DFT results

Ru(acac) adsorbed on Ru(10-11), acac: acetylacetonate by rev-vdW-DF2 (remark: close to its periodic image, so may depend on the cell's size) → net Bader charge of the adsorbate -0.69 e, work function shift on adsorption at 1 adsorbate per 0.93 nm² -0.80 eV, upper end of the adsorbate's harmonic vibrational spectrum 3060 cm⁻¹